a Ga vacancy with added 3 H near the interface of amorphous SiO2 on amorphous InGaZnO4, 2.6 Å into the amorphous InGaZnO4 from interface 1
functional: HISS
remark: one site in one model; the passivant doesn't stay bonded at the defect; includes a wider rearrangement of the stack; an unsure charge correction; the same calculation in HSE06 missed its lab check
defect level (+5/+2) above E_V of a-InGaZnO4: 1.20 eV